Calculated properties

GGA-PBEsol predicts that intermetallic NiCu in Amm2, No. 38 has a formation energy of 0.05 eV per atom. vdW-DF3-opt1 predicts that K5AuI2Br2 in Cm, No. 8 (remark: doubtful: it includes the strain energy of another functional's geometry) has a mixing energy relative to K5AuI4 and K5AuBr4 in the C2/m structure of 4.450 meV atom⁻¹. GGA-PBEsol gives PbCdSn2Se4 in C2/m an incompressibility of 57 GPa. SevenNet-0 (machine-learned potential) predicts that MgLu2SnO6 in R-3 has a formation energy of -2.83 eV per atom. r²SCAN predicts that the magnesium cadmium zinc telluride MgCdZn2Te4 in P-42m, No. 111 has a directionally averaged hole effective mass (harmonic mean) of 0.300 m_e. WC predicts that intermetallic Hf4RhZn in P4/mmm, No. 123 (+3% biaxial strain in the (001) plane, other dimensions held) has a D(E) averaged from about 0.2 eV below to about 0.2 eV above E_F of 0.634 states/eV per atom. GGA-PBEsol gives Rb2MgGeTe4 in I-42m, No. 121 a θ_D from the mean sound velocity of 144.4 K. PET-OMat-S (machine-learned potential) predicts that PbGe3Si2N8 in R3m, No. 160 has a volume of 10.5 A^3/atom.